Calculated properties

Task: estimate the hybrid DFT (HSE06) result for hexagonal Ti₂Ir₂SiGe in P6̄m2 (remark: doubtful: the cell and its end members may not have kept one structure).
Answer: mixing energy relative to TiIrGe and TiIrSi in the P6̄m2 structure 5.939 meV per atom